First-principles data

Crystal  Case  Method  Remark  Oxygen 1s core-level binding energy minus its mean value in the film without defects [eV]
amorphous InGaZnO4  O atom (neighbours Ga at 1.88 Å (which has 5 O), Zn at 1.93 Å (5 O), In at 2.13 Å (6 O)), defect-free, quenched sample 7  HSE06 ΔSCF on r2SCAN geometries  not checked against measurements; a learned potential made the glass  -0.98